Cd3Hg3Se5Te [No. 156] / Stillinger-Weber (force field) / K0: 50 GPa
Cu-Sn-Bi compound CuSnBi [No. 166] / rVV10 / K0: 54 GPa
Sr-Pd-Cd compound Sr2PdCd [No. 123] / vdW-DF2 / K0: 30 GPa
Ni-Ag-Ga compound Ni3Ag3Ga2 [No. 47] / HSE06 / K0: 132 GPa
Mn-Ru-In compound MnRu2In3 [No. 123] / LDA / K0: 161 GPa
Fe2Pt2PdMn2Ni [C2/m] / PBEsol / K0: 174 GPa
titanium vanadium tungsten nitride Ti3VWN5 [No. 160] / MACE-MPA-0 (machine-learned potential) / K0: 257 GPa
vanadium palladium sulfide VPdS2 [No. 187] / PBEsol / K0: 131 GPa
ordered AlP0.5As0.5 [No. 1] / SevenNet-0 (machine-learned potential) / K0: 82 GPa
Ti-Nb-Mo compound TiNb4Mo [No. 216], using the TiV4Mo cell parameters / HSE06 / K0: 409 GPa
Ni-Rh-Al compound Ni2RhAl4 [No. 166] / PBEsol / K0: 154 GPa
iron cobalt germanide FeCo5Ge2 [No. 139] / MACE-MPA-0 (machine-learned potential) / K0: 196 GPa